Computed values

Fe3Co2Ir3 (R-3m) by r²SCAN -> largest atomic magnetic moment 3.28 μ_B, saturation magnetisation μ_0M_s 1.84 T, absolute DOS spin polarization at EF 70 %, energy of the lowest non-ferromagnetic order relative to the ferromagnetic state 76 meV per magnetic atom
GaP (gallium(III) phosphide) (No. 58) by r²SCAN -> rigidity modulus 52 GPa, Young modulus 129 GPa; vs experimental value: GaP (F-43m): shear modulus 56.5 GPa; GaP (zincblende, F-43m): Young's modulus 142.9 GPa (isotropic polycrystal average)